DFT results

compound & space group & system & functional & largest spin moment on one atom [μB] \\
\hline
LaFeF$_6$ & Fm$\bar{3}$m, no. 225 & (110) in-plane biaxial strain of +1.6%, no out-of-plane cell relaxation & PBEsol+U & 4.517 \\